Simulation summary

## Si3N4, recoiling Si atom, β-Si3N4 structure, bonded to 4 N, 182-atom cell at 0 K, kicked along [-0.23 -0.31 0.54 1], 41° from pointing at a bonded neighbour, on a line that passes 0.8 Å from the N atom 3.8 Å ahead, one trajectory after a recoil of 56.3 eV
r2SCAN molecular dynamics results
recoil atom kinetic energy after 3.44 fs: 48.98 eV
recoil atom kinetic energy after 5.21 fs: 43.43 eV
recoil atom kinetic energy after 7.74 fs: 39.81 eV
recoil atom kinetic energy after 11.11 fs: 34.13 eV
recoil atom kinetic energy after 16.32 fs: 15.92 eV
recoil atom kinetic energy after 25.23 fs: 5.12 eV

## cubic ordered Si0.5Ge0.5 (No. 216), Si recoil, bonded to 4 Ge, 144-atom cell at 0 K, kicked along [0.27 -0.77 1], 48° from pointing at a bonded neighbour, on a line that passes 1.0 Å from the Si atom 3.8 Å ahead, one trajectory after a recoil of 11.9 eV
r2SCAN molecular dynamics results
recoil atom kinetic energy after 3.75 fs: 11.26 eV
recoil atom kinetic energy after 5.03 fs: 10.81 eV
recoil atom kinetic energy after 7.67 fs: 9.69 eV
recoil atom kinetic energy after 11.95 fs: 8.02 eV
recoil atom kinetic energy after 16.59 fs: 7.25 eV
recoil atom kinetic energy after 24.68 fs: 6.56 eV

## cubic MgO (No. 225), O recoil, bonded to 6 Mg, 184-atom cell at 0 K, kicked along [0.59 -0.85 -1], 46° from pointing at a bonded neighbour, on a line that passes 0.8 Å from the Mg atom 3.5 Å ahead, one trajectory after a recoil of 35.7 eV
r2SCAN molecular dynamics results
recoil atom kinetic energy after 27.68 fs: 0.66 eV
recoil atom kinetic energy after 42.84 fs: 0.65 eV
recoil atom kinetic energy after 62.86 fs: 0.24 eV
recoil atom kinetic energy after 93.24 fs: 0.56 eV
recoil atom kinetic energy after 139.22 fs: 0.22 eV
recoil atom kinetic energy after 211.3 fs: 0.27 eV

## Al2O3, O recoil, corundum structure, bonded to 4 Al, 190-atom cell at 0 K, kicked along [1 -0.64 -0.36 -0.5], 54° from pointing at a bonded neighbour, on a line that passes 0.7 Å from the O atom 2.6 Å ahead, one trajectory after a recoil of 32.6 eV
r2SCAN molecular dynamics results
recoil atom kinetic energy after 2.84 fs: 30.24 eV
recoil atom kinetic energy after 3.98 fs: 28.21 eV
recoil atom kinetic energy after 5.75 fs: 24.42 eV
recoil atom kinetic energy after 8.28 fs: 19.08 eV
recoil atom kinetic energy after 12.66 fs: 13.33 eV
recoil atom kinetic energy after 18.85 fs: 9.51 eV

## cubic SiC (No. 216), C recoil, bonded to 4 Si, 184-atom cell at 0 K, kicked about 3° off [100], 52° from pointing at a bonded neighbour, on a line that passes 0.2 Å from the C atom 4.3 Å ahead, one trajectory after a recoil of 18.8 eV
r2SCAN molecular dynamics results
recoil atom kinetic energy after 271.61 fs: 0.11 eV

## Si (Fd-3m), recoiling Si atom, bonded to 4 Si, 144-atom cell at 0 K, kicked about 3° off [-1-1-1], 69° from pointing at a bonded neighbour, on a line that passes 2.0 Å from the Si atom 4.0 Å ahead, one trajectory after a recoil of 10.9 eV
r2SCAN molecular dynamics results
recoil atom kinetic energy after 3.92 fs: 10.34 eV
recoil atom kinetic energy after 5.26 fs: 10.00 eV
recoil atom kinetic energy after 8 fs: 9.27 eV
recoil atom kinetic energy after 10.84 fs: 8.58 eV
recoil atom kinetic energy after 16.87 fs: 7.38 eV
recoil atom kinetic energy after 25.13 fs: 5.75 eV